Calculated properties

Compound & System & Method & Remark & Result \\
\hline
intermediate in the aqueous oxidation of the Si-Ge bond of Si(OSiH3)3-GeH3 (a cluster model of SiGe under its native oxide) by H2O2 & 3 further explicit waters, etchant at 1 mol/L, multistep oxidation; at this point: adduct & B3LYP-D4/C-PCM & - & Si-Ge bond distance (bond to the leaving group) 2.446 Å \\
bare Si0.5Ge0.5(100), with buckled dimers (p(2×2)) & B2H6 adsorbed, 1.22 nm² cell, gas at 10 Pa & transition-state theory on HSE06-D3(BJ)//r2SCAN+rVV10 & not checked against measurements; one random arrangement of the alloy & log10 of the equilibrium fractional coverage by the intact molecule at 250 °C, ignoring reactions -6.7 \\
SiH₃CH₂CHCH₂* fragmentation step giving CH₂CHCH₂* + SiH₃* on a NiSi(111) slab with an Ni/Si mixed termination & - & RPBE//rev-vdW-DF2 & a much lower path may exist & transition-state energy relative to the adsorbed reactant 1.53 eV; transition-state energy referenced to the vapour-phase reactant 0.79 eV \\
single missing O atom in a stack of amorphous HfO₂ between two W(110) electrodes & 5.8 angstrom from the electrode's outer atomic plane at interface no. 1, inside non-crystalline HfO₂, bonding partners 4 Hf, 8.8×10¹³ per square centimetre & r²SCAN & one site in one model & defect charge state q at the Fermi level of the electrode 0.00 e; Bader electrons gained by the electrode from the defect 0.06; shortest cross-vacancy Hf-Hf distance 3.10 Å \\
single Cl atom adsorbed on a suspended 2H-MoSe₂ monolayer & - & HSE & not checked against measurements & ΔHf(q = 0) vs Cl₂ gas 0.59 eV \\
Rh_4 supported on CH₃-passivated Si(111), every top-layer Si atom capped by a single CH₃ & without surface reaction & r2SCAN+rVV10 & this method missed its lab check; rests on an intact structure that is metastable against reacting with the surface; the flat form may be barely stable, or a saddle; the flat form isn't level & energy of the heaped or upright form less the flat-lying form -2.89 eV \\
CH3CHCHCH2 adsorbed on Mo(110) & - & RPBE//rev-vdW-DF2 & the same calculation in rev-vdW-DF2 missed its lab check & formation energy relative to CH₄(g) and H₂(g) 3.40 eV \\
CH2CCH2 adsorbed on Ir(211) & - & optB88-vdW//rev-vdW-DF2 & the same calculation in rev-vdW-DF2 missed its lab check & chemisorption or physisorption energy (negative if bound) -2.90 eV; formation energy relative to CH₄(g) and H₂(g) 1.75 eV \\
gas-phase reaction SbMe2(NCO) → SbMe2 + NCO & - & CCSD(T)//PBE0-D3(BJ) & not checked against measurements & bond dissociation enthalpy (BDE) at 298 K 340.4 kJ mol⁻¹ \\
(NH₂ + H)/AlN(10-10) at full coverage (one NH₂ atop each surface Al, one H atop each surface N) & band of the scissor of NH2 bonded to Al (3 modes per cell) at the reacting site before the step N-H* + Hf(NEtMe)4 → N-Hf(NEtMe)3* + HNEtMe, supercell cross-section 0.9 nm² & GGA-PBEsol & not checked against measurements; rough, from few k-points & absolute IR intensity A per cell (E ∥ surface, both directions summed) 6.1 km/mol \\
surface reaction CH₂_ads → CH_ads + H_ads on RhAl(110), Al/Rh termination & - & optB88-vdW//rev-vdW-DF2 & not checked against measurements & energy change of the surface reaction, each species adsorbed on its own -0.03 eV \\
the aqueous equilibrium [Si(C4H4O6)(OH)3]⁻ ⇌ [Si(C4H3O6)(OH)3]²⁻ + H⁺ & ligand, in any protonation state: L-tartrate & ωB97M-V/SMD//B3LYP-D4 with 12 explicit outer waters & this method missed its lab check; the method's mean absolute error on like measurements is 1.6 log units & pKa (25 °C) -0.2; ΔrG° at 25 °C -0.9 kJ mol⁻¹ \\
water molecule taken up intact or as two OH groups by an amorphous oxide of indium, gallium and zinc in the atomic ratio 3:2:1 & at a site beside a void where it rests at charge 0 as two hydroxyls, with O bonded to In at 2.19 Å, In at 2.27 Å, In at 2.38 Å, and O bonded to Ga at 1.96 Å, Ga at 2.02 Å & HSE06 (relaxed in HSE06) & a learned potential made the glass; not checked against measurements, and a related check on crystals missed; one site in one model & energy of two hydroxyls relative to the intact molecule -0.12 eV \\
polar orthorhombic (Pca21) Hf0.5Zr0.5O2 with La on 6.25% of the cation sites and compensating vacancies on 1.56% of the O sites & (111) film at -1% biaxial strain, one quasi-random Hf15Zr15La2O63 cell, uniform polarization reversal with oxygen crossing the cation planes, through Pbcm & HSE06 on r2SCAN+rVV10 geometries & not checked against measurements & activation barrier for ferroelectric switching 158.9 meV per formula unit \\
an extra O atom in amorphous Ta2N & in one cell, at the highest saddle of the easiest endless path, with nearby atoms Ta 1.95, Ta 2.00, Ta 2.00 Å away, without zero-point energy & r²SCAN & not checked against measurements; the glass itself settled at a site, which makes this unsure; a most stable site has a host atom moved to another place, and a lower one may have been missed; for H in metallic glasses such barriers are mostly above the measured ones; a learned potential made the glass & diffusivity activation energy (Ea) 2.23 eV \\
gaseous Al(NMe2)2 & name: bis(dimethylamido)aluminium & binary-encounter-Bethe (BEB) theory on Hartree-Fock orbitals with an ωB97M-V threshold & not checked against measurements & total ionization cross section at an incident electron energy of 8 eV 0.195 Å²; total ionization cross section at an incident electron energy of 10 eV 0.786 Å²; total ionization cross section at an incident electron energy of 12 eV 1.70 Å²; total ionization cross section at an incident electron energy of 15 eV 3.33 Å²; total ionization cross section at an incident electron energy of 20 eV 7.23 Å²; total ionization cross section at an incident electron energy of 30 eV 13.0 Å² \\